Tl₂CdBrCl₃ [Ama2] was studied in DFT-PBE, where its net magnetic moment equals 0.0 μB/atom.

Within DFT-r2SCAN, Heusler Au₂MnIn (remark: the magnetic order is undecided) is found to have a net magnetic moment of 1.1 μB/atom.

Si₃(NH₃)H₃NBr₆ [Cm] was studied in r2SCAN+D4, where its net magnetic moment equals 0.0 μB/atom.

Within DFT-r2SCAN, Cr₅BeB₄ [P4/m] is found to have a net magnetic moment of 0.0 μB/atom.

MgZnTeSe [R3m] was studied in r2SCAN+rVV10, where its net magnetic moment equals 0.0 μB/atom.

K3TlP2 [Ibam] was studied in r2SCAN+rVV10, where its net magnetic moment equals 0.0 μB/atom.

MnSiF₆ [R-3] was studied in DFT-r2SCAN, where its net magnetic moment equals 0.0 μB/atom.

Within DFT-PBE, GaAlF₄ [F-43m] is found to have a net magnetic moment of 0.0 μB/atom.

Within DFT-r2SCAN, Na₂NiRh₃B₄ [C222] is found to have a net magnetic moment of 0.0 μB/atom.

Within DFT-r2SCAN, Sc2S3 [Immm] is found to have a net magnetic moment of 0.0 μB/atom.

NaBa₂CuO₄ [I4/mmm] was studied in DFT-PBE, where its net magnetic moment equals 0.0 μB/atom.

Hf₃WN [Cmcm] was studied in r2SCAN+rVV10, where its net magnetic moment equals 0.0 μB/atom.

Within r2SCAN+D4, CdIBr [R3m] is found to have a net magnetic moment of 0.0 μB/atom.

Within DFT-HSE06, B1 ScN is found to have a net magnetic moment of 0.0 μB/atom.

Within DFT-r2SCAN, KPt₄Ge₂ [Cmmm] is found to have a net magnetic moment of 0.0 μB/atom.

Tl3PbF5 [I4] was studied in r2SCAN+rVV10, where its net magnetic moment equals 0.0 μB/atom.

TmNi₂Sn [P6₃/mmc] was studied in DFT-r2SCAN (remark: 4f moments left out), where its net magnetic moment equals 0.0 μB/atom.

Within r2SCAN+rVV10, TaTcTe₄ [Pmma] is found to have a net magnetic moment of 0.0 μB/atom.

Within DFT-PBEsol, PaNiP [P63/mmc] is found to have a net magnetic moment of 0.0 μB/atom.

NiIr5Si4 [P3m1] was studied in DFT-r2SCAN, where its net magnetic moment equals 0.0 μB/atom.

Within r2SCAN+rVV10, LuO(SeH) [P4/nmm] is found to have a net magnetic moment of 0.0 μB/atom.

Ca₅Y₄Te₁₁ [R-3m] was studied in r2SCAN+rVV10, where its net magnetic moment equals 0.0 μB/atom.

LuRhPdBi [F-43m] was studied in DFT-r2SCAN, where its net magnetic moment equals 0.0 μB/atom.

TlBiSe₂ [R-3m] was studied in r2SCAN+rVV10, where its net magnetic moment equals 0.0 μB/atom.

PdPtCuZn [F-43m] was studied in DFT-r2SCAN, where its net magnetic moment equals 0.0 μB/atom.

MgSiO₃ [Cmme] was studied in DFT-r2SCAN, where its net magnetic moment equals 0.0 μB/atom.

Sc₂VReC₄ [P-6m2] was studied in DFT-r2SCAN, where its net magnetic moment equals 0.0 μB/atom.

Within r2SCAN+U, K₂MnF₆ [P-3m1] is found to have a net magnetic moment of 0.0 μB/atom.

Within DFT-PBE, Be₂AlCrO₅ [Cc] is found to have a net magnetic moment of 0.3 μB/atom.

Within r2SCAN+rVV10, Na₃Ni₅O₁₀Br₂ [Cm] is found to have a net magnetic moment of 0.0 μB/atom.

Within DFT-PBE, inverse perovskite Sc₃AlN is found to have a net magnetic moment of 0.0 μB/atom.

KAu₃Te₂ [P-3m1] was studied in DFT-r2SCAN, where its net magnetic moment equals 0.0 μB/atom.